With LAK on r2SCAN+rVV10 geometries, we obtain for 2H-MoTe2 (P63/mmc) with Hf on 4.17% of the Mo sites (5.4×10²⁰ cm⁻³) (bulk layered crystal, periodic array of neutral dopants, at the undoped r2SCAN+rVV10 lattice, site symmetry mm2, no spin-orbit coupling) (remark: not checked against measurements; another form is close in energy, and other methods may prefer it) a shift of the valence band edge on doping (aligned at the host's cores) of 0.080 eV, a spectral weight kept by the valence band edge of 71 %, a share of the valence band edge on Hf of 2.4 %, a spin splitting of the valence band edge (minority minus majority) of 0.213 eV, a shift of the conduction band edge on doping (aligned at the host's cores) of 0.030 eV and a spectral weight kept by the conduction band edge of 91 %.